Computed values

| Formula | Space group | Case | Method | Remark | Result | measured |
|---|---|---|---|---|---|---|
| Cr3W3Pt2 | #155 | - | OFR2 | - | calculated band gap 0.00 eV | - |
| Hf4CuGaC2 | P-6m2 | - | r2SCAN+SOC | - | density of states within about 0.4 eV of the Fermi level 0.446 states/eV per atom | - |
| Sc4CoZnGa2 | R-3m | neutral Co-on-Zn antisite, 32-atom cell, from the pure elements | DFT-HSE06 | doubtful: it includes the strain energy of another functional's geometry | formation energy -0.45 eV | - |
| Hf5In3 | #193 | neutral hafnium interstitial, 32 atoms per supercell | DFT-HSE06 | - | density of states within about 0.4 eV of the Fermi level 0.683 states/eV per atom | - |
| CaMg6Cu6 | P6/mmm | neutral Ca-on-Mg antisite (12-fold site), 39-atom cell | GAM | - | density of states within about 0.4 eV of the Fermi level 0.431 states/eV per atom | - |
| monoclinic tungsten(VI) oxide | #14 | germanium replacing tungsten (site 2 of 2), 1 out of 8 | DFT-HSE06 | - | calculated widest gap near the Fermi level 2.457 eV; calculated gap between filled and empty levels 2.457 eV; net spin moment of the cell 2 μB; largest spin moment on one atom 0.799 μB | undoped WO3 (P21/c): band gap = 2.8 eV (approximate) |
| Sc3TaCo4 | #123 | ruthenium replacing cobalt (8-fold site), 1 out of 16 | DFT-PBEsol | - | lattice constant a 3.074 Å; lattice constant c 12.38 Å; mean distance from the doped site to its 8 nearest neighbours 2.682 Å; change in volume per atom 0.430 % | - |
| TiRhCo2 | #123 | neutral titanium-on-rhodium antisite, 32 atoms per supercell | DFT-r2SCAN | - | density of states within about 0.4 eV of the Fermi level 1.089 states/eV per atom | - |
| ilmenite-type zinc metatitanate | #148 | rhenium replacing zinc, 1 out of 8 | BEEF-vdW | - | net spin moment of the cell 1 μB; largest spin moment on one atom 1.184 μB | - |
| FeBi2O6 | P42/mnm | Ti substituting for Bi, 1 in 8 | DFT-HSE06 | doubtful: it includes the strain energy of another functional's geometry | substitution energy -6.64 eV | - |
| Rh4CuZn3 | #139 | neutral copper-site vacancy, 32 atoms per supercell | DFT-r2SCAN | - | mean outward shift of the defect site's first shell of neighbours -0.099 Å; largest shift of a host atom 0.145 Å | - |
| BeZn3Se2S2 | #35 | - | PET-MAD-S 1.6 (machine-learned potential) | - | transverse speed of sound in a polycrystal 2.919 km/s; elastic Debye temperature 358.4 K | - |
| Mg4Ag5Bi | #123 | (110) slab, 7.1-Å-thick slab | HLE17 | - | density of states within about 0.2 eV of the Fermi level 0.342 states/eV per atom | - |
| LaSn | #63 | (001) slab, 11.0-Å-thick slab | r2SCAN+SOC | - | work function 3.13 eV | - |
| HfZr3Se6Te2 | #156 | phosphorus replacing selenium (site 2 of 6), 1 out of 18 | HSE06+D3(BJ) | doubtful: it includes the strain energy of another functional's geometry | substitution energy 1.68 eV | - |
| Y2ScRh3 | Cmmm | (010) surface, 14.1 Å film | DFT-PBEsol | - | surface energy 1.31 J/m² | - |